Simulation summary

When a Zn atom (bonded to 4 O; 3.92 Å from the defect) at an O vacancy holding one H (charge -1; as H on metal; the missing O was bonded to 1 In, 1 Ga and 1 Zn; nearest metals Zn at 2.0 Å, In at 2.1 Å, Ga at 2.2 Å, Ga at 2.6 Å and Ga at 2.9 Å) in glassy InGaZnO4 is calculated with DFT (r2SCAN) (remark: not checked against measurements; a learned potential made the glass; it may ionize in a larger cell; metals trap two of the electrons, and in HSE06 such forms are almost never as stable as charge +1; without the cell's charged background, about 0.2 eV higher per unit of positive charge; with the core hole its sign may differ), the Zn 1s binding energy shift in the initial-state approximation, relative to the Zn mean in the pristine film is -0.22 eV and the defect-induced initial-state shift in the Zn 1s binding energy of the same atom is 0.06 eV.